DFT results

crystal; space group; case; functional; result
Pt6MoTa; P-6m2, no. 187; -; SevenNet-0 (machine-learned potential); lowest optical-branch frequency at the BZ center (negative for an imaginary mode) 44.62 cm⁻¹
NbGe2; Fddd, no. 70; -; hybrid DFT (HSE06); lowest optical-branch frequency at the BZ center (negative for an imaginary mode) 107.3 cm⁻¹
WTa2; P-1; -; MACE-MPA-0 (machine-learned potential); lowest optical-branch frequency at the BZ center (negative for an imaginary mode) 95.87 cm⁻¹
Zr3SSe5; P3m1, no. 156; at 4 GPa; PET-OMAD-S+D3(BJ) (machine-learned potential); lowest optical-branch frequency at the BZ center (negative for an imaginary mode) 42.35 cm⁻¹
PdTe2; P-3m1, no. 164; +1% uniaxial strain along [11-20]; DFT-PBEsol; lowest optical-branch frequency at the BZ center (negative for an imaginary mode) 77.77 cm⁻¹
CdFrCl3; Pm-3m, no. 221; +2.25% shear strain between [110] and [001]; SG4; "lowest optical-branch frequency at the BZ center (negative for an imaginary mode) 43.38 cm⁻¹; direction-averaged optical dielectric constant 3.641; long-wavelength index of refraction (isotropic average) 1.908"
HgAg2Cl2Br2; C2, no. 5; -; DFT-PBEsol; lowest optical-branch frequency at the BZ center (negative for an imaginary mode) 20.56 cm⁻¹
ScGe; Cmcm, no. 63; +0.8% biaxial strain in the (001) plane; DFT (r2SCAN); lowest optical-branch frequency at the BZ center (negative for an imaginary mode) 112.8 cm⁻¹